Task: estimate the PBEsol+DMFT result for LiTiPtGa (No. 216).
Answer: largest screened d-shell local moment in the paramagnetic phase 0.000 μB and maximum instantaneous local moment of a d shell 1.619 μB

Task: estimate the GGA-PBEsol result for LuCr2AlO6 (No. 146) (keeping the ScCr2AlO6 lattice).
Answer: net magnetic moment μ 0.60 Bohr magnetons per atom

Task: estimate the PBEsol+D3 result for Na2CN2 (No. 12).
Answer: calculated lowest direct bandgap 3.094 eV

Q: What does SevenNet-0 (machine-learned potential) give for CoPt2Cu (No. 123)?
A: The stiffness matrix element C44 is 64.56 GPa, the Poisson's ratio (Voigt–Reuss–Hill average) is 0.366, the longitudinal sound velocity vl (polycrystalline) is 3.994 km s⁻¹, the transverse elastic wave velocity in the polycrystal is 1.838 km s⁻¹ and the θD^el is 256.9 K.

Q: What does LDA give for BaCu2Sn2 (No. 129) (remark: doubtful)?
A: The density of states within about 0.2 eV of the Fermi energy is 0.560 states/eV per atom.

Q: What does BEEF-vdW give for Hf3TiC3N (Amm2)?
A: The atomic volume is 11.8 Å3/atom.

Q: What does EAM (force field) give for Ni4Au2Ag3 (C2/m)?
A: The Voigt–Reuss–Hill shear modulus is 34.27 GPa, the E_VRH is 94.90 GPa, the Poisson's ratio (Voigt–Reuss–Hill average) is 0.385, the longitudinal sound velocity vl (polycrystalline) is 3.903 km s⁻¹, the transverse elastic wave velocity in the polycrystal is 1.690 km s⁻¹ and the θD^el is 232.3 K.

Task: estimate the vdW-DF2 result for CaPdGaGe (No. 160).
Answer: atomic volume 23.1 Å3/atom

Q: What does M11 give for GeF4 (No. 15)?
A: The calculated bandgap energy is 14.13 eV.

Q: What does MACE-MPA-0 (machine-learned potential) give for PdRuSi2 (No. 99)?
A: The softest optical mode frequency at q = 0 (negative if unstable) is 118.4 cm^-1.

Q: What does optPBE-vdW give for Zr2CoGe2 (C2/m) (at 15 GPa)?
A: The density of states within about 0.2 eV of the Fermi energy is 0.561 states/eV per atom.

Q: What does MACE-MPA-0 (machine-learned potential) give for TiNbRu2Co2 (No. 44)?
A: The heat of formation is -0.19 eV per atom.